Computed values

rock-salt InSe was studied in r2SCAN, where its volume equals 25 Å³ per atom.

Within PBEsol, AuCuIn₂O₄ (C2/m, #12) is found to have a theoretical smallest direct gap of 0.310 eV.

Within PBE, an isolated sheet of TiNBr is found to have an ionization potential of 6.3 eV.

Within MACE-MPA-0 (machine-learned potential), NbCrMo (P3m1, #156) (remark: without LO-TO splitting) is found to have a top optical phonon of 230 cm⁻¹.

MgZrTiO₅ (Amm2, #38) was studied in r2SCAN, where its volume equals 12 Å³ per atom.

GeSiO₄ (Cmmm, #65) (+1% uniaxial strain parallel to [100]) was studied in GLLB-SC, where its mean electron mass equals 0.40 electron masses.

CdZnSe₂ (P3m1, #156) was studied in PET-OMat-S (machine-learned potential), where its shear modulus (Hill average) equals 19.22 GPa, its Young's modulus (Hill average) equals 50.93 GPa, its elastic constant C11 equals 72.71 GPa, its elastic constant C12 equals 37.13 GPa, its elastic constant C13 equals 31.73 GPa and its elastic constant C33 equals 91.26 GPa.

Ta₂O₅ (Cmmm, #65) ((001) biaxial strain, ε = +0.75%) was studied in revPBE, where its lowest optical phonon at the zone centre (negative if imaginary) equals -55.82 cm⁻¹, its mean electronic relative permittivity equals 5.355 and its long-wavelength refractive index (mean over directions) equals 2.314. Experimentally, unstrained Ta2O5 (phase not stated) has an electronic permittivity of 4.84 (from refractive index squared) and a refractive index of 2.28 (at 400 nm).